Crystal, Functional, Remark, Standard deviation over samples of the long-range migration barrier from the deepest site (charge +1) [eV]
"H_i defect in amorphous In-Ga-Zn oxide, cation ratio In:Ga:Zn = 2:1:1", HSE06 (relaxed in HSE06), "a learned potential made the glass; the activation energy is too high, to judge by measurements", 0.18
H at an interstitial site in amorphous Ga-Zn oxide (Ga:Zn = 1:1 at. ratio), DD-PBE0, "a learned potential made the glass; the activation energy is too high, to judge by measurements", 0.12